DFT results

## SrO(100)/Ba4Sb2O(001) junction, coincidence cell 2
r²SCAN+rVV10 with HSE06 band edges results
valence band offset of SrO with respect to Ba4Sb2O: -2.88 eV
conduction band offset of SrO with respect to Ba4Sb2O: 0.943 eV